Computed values

| Compound | Symmetry | Case | Theory | r2SCAN Ziman electron-phonon resistivity at 77 K, SOC-corrected where applicable [μΩ·cm] |
|---|---|---|---|---|
| tungsten monophosphide | I4$_1$md, No. 109 | spin-orbit: if heavy | the Boltzmann equation for a metal (r2SCAN, scaled by Ziman's formula, with PBEsol's spin-orbit correction) | 3.89 |
| Sc$_2$BiSb | R$\bar{3}$m, No. 166 | spin-orbit: if heavy | the Boltzmann equation for a metal (r2SCAN, scaled by Ziman's formula, with PBEsol's spin-orbit correction) | 3.18 |
| LuHf7Os8 | Pm-3m | spin-orbit: if heavy | the Boltzmann equation for a metal (r2SCAN, scaled by Ziman's formula, with PBEsol's spin-orbit correction) | 0.58 |
| hexagonal tantalum heminitride | P$\bar{3}$1m, No. 162 | spin-orbit: if heavy | the Boltzmann equation for a metal (r2SCAN, scaled by Ziman's formula, with PBEsol's spin-orbit correction) | 5.38 |
| TlOs2O2Br4 | Cmmm | spin-orbit: if heavy | the Boltzmann equation for a metal (r2SCAN, scaled by Ziman's formula, with PBEsol's spin-orbit correction) | 3.23 |
| Sc$_7$As$_4$Te$_3$ | R$\bar{3}$m, No. 166 | spin-orbit: if heavy | the Boltzmann equation for a metal (r2SCAN, scaled by Ziman's formula, with PBEsol's spin-orbit correction) | 3.20 |
| Hf$_2$AlN MAX phase | - | spin-orbit: if heavy | the Boltzmann equation for a metal (r2SCAN, scaled by Ziman's formula, with PBEsol's spin-orbit correction) | 2.46 |
| TiP-type hafnium monophosphide | P6$_3$/mmc, No. 194 | spin-orbit: if heavy | the Boltzmann equation for a metal (r2SCAN, scaled by Ziman's formula, with PBEsol's spin-orbit correction) | 5.07 |
| YThN$_2$ | I4$_1$/amd, No. 141 | spin-orbit: if heavy | the Boltzmann equation for a metal (r2SCAN, scaled by Ziman's formula, with PBEsol's spin-orbit correction) | 1.06 |
| Th2Bi3Te | P4mm | spin-orbit: if heavy | the Boltzmann equation for a metal (r2SCAN, scaled by Ziman's formula, with PBEsol's spin-orbit correction) | 4.82 |
| Th$_5$Sn$_3$B | P6$_3$/mcm, No. 193 | spin-orbit: if heavy | the Boltzmann equation for a metal (r2SCAN, scaled by Ziman's formula, with PBEsol's spin-orbit correction) | 24.26 |
| Lu$_4$Sb$_3$Se | Cmmm, No. 65 | spin-orbit: if heavy | the Boltzmann equation for a metal (r2SCAN, scaled by Ziman's formula, with PBEsol's spin-orbit correction) | 4.04 |
| purple plague (AuAl2) | Fm-3m | spin-orbit: if heavy | the Boltzmann equation for a metal (r2SCAN, scaled by Ziman's formula, with PBEsol's spin-orbit correction) | 0.86 |
| TaSn$_2$ | P6$_2$22, No. 180 | spin-orbit: if heavy | the Boltzmann equation for a metal (r2SCAN, scaled by Ziman's formula, with PBEsol's spin-orbit correction) | 13.74 |
| Ta$_2$GaC MAX phase | - | spin-orbit: if heavy | the Boltzmann equation for a metal (r2SCAN, scaled by Ziman's formula, with PBEsol's spin-orbit correction) | 3.34 |
| ScHf2ZrC4 | R-3m | spin-orbit: if heavy | the Boltzmann equation for a metal (r2SCAN, scaled by Ziman's formula, with PBEsol's spin-orbit correction) | 0.67 |
| Sc$_5$Sn$_3$O | P6$_3$/mcm, No. 193 | spin-orbit: if heavy | the Boltzmann equation for a metal (r2SCAN, scaled by Ziman's formula, with PBEsol's spin-orbit correction) | 13.68 |
| Th$_2$CH$_2$ | P$\bar{3}$m1, No. 164 | spin-orbit: if heavy | the Boltzmann equation for a metal (r2SCAN, scaled by Ziman's formula, with PBEsol's spin-orbit correction) | 2.31 |
| AlB2-type hafnium diboride | P6/mmm, No. 191 | spin-orbit: if heavy | the Boltzmann equation for a metal (r2SCAN, scaled by Ziman's formula, with PBEsol's spin-orbit correction) | 0.46 |
| ScZr$_4$Os$_5$ | P4/m, No. 83 | - | the Boltzmann equation for a metal (r2SCAN, scaled by Ziman's formula, with PBEsol's spin-orbit correction) | 0.53 |
| PdPtBe$_2$ | Fm$\bar{3}$m, No. 225 | spin-orbit: if heavy | the Boltzmann equation for a metal (r2SCAN, scaled by Ziman's formula, with PBEsol's spin-orbit correction) | 1.09 |
| TiTaC$_2$ | P4/mmm, No. 123 | - | the Boltzmann equation for a metal (r2SCAN, scaled by Ziman's formula, with PBEsol's spin-orbit correction) | 1.44 |
| TiWN$_2$ | P$\bar{6}$m2, No. 187 | spin-orbit: if heavy | the Boltzmann equation for a metal (r2SCAN, scaled by Ziman's formula, with PBEsol's spin-orbit correction) | 1.83 |
| K$_2$Ba$_6$Pt$_3$ | P$\bar{3}$m1, No. 164 | spin-orbit: if heavy | the Boltzmann equation for a metal (r2SCAN, scaled by Ziman's formula, with PBEsol's spin-orbit correction) | 6.17 |
| LuHfN$_2$ | P4/mmm, No. 123 | spin-orbit: if heavy | the Boltzmann equation for a metal (r2SCAN, scaled by Ziman's formula, with PBEsol's spin-orbit correction) | 1.52 |
| Sc5As3Te2 | R-3m | spin-orbit: if heavy | the Boltzmann equation for a metal (r2SCAN, scaled by Ziman's formula, with PBEsol's spin-orbit correction) | 2.77 |
| BaTa4O6 | P4/mmm | spin-orbit: if heavy | the Boltzmann equation for a metal (r2SCAN, scaled by Ziman's formula, with PBEsol's spin-orbit correction) | 2.89 |
| HfZrSb | Pnma | - | the Boltzmann equation for a metal (r2SCAN, scaled by Ziman's formula, with PBEsol's spin-orbit correction) | 11.62 |
| Zr$_5$Sn$_3$O | P6$_3$/mcm, No. 193 | spin-orbit: if heavy | the Boltzmann equation for a metal (r2SCAN, scaled by Ziman's formula, with PBEsol's spin-orbit correction) | 11.60 |
| Ta$_2$CP | P6$_3$/mmc, No. 194 | spin-orbit: if heavy | the Boltzmann equation for a metal (r2SCAN, scaled by Ziman's formula, with PBEsol's spin-orbit correction) | 2.39 |
| Hf$_4$Ni$_3$CuSn$_4$ | P$\bar{4}$3m, No. 215 | spin-orbit: if heavy | the Boltzmann equation for a metal (r2SCAN, scaled by Ziman's formula, with PBEsol's spin-orbit correction) | 3.46 |
| MgHf3B8 | P6/mmm | spin-orbit: if heavy | the Boltzmann equation for a metal (r2SCAN, scaled by Ziman's formula, with PBEsol's spin-orbit correction) | 1.55 |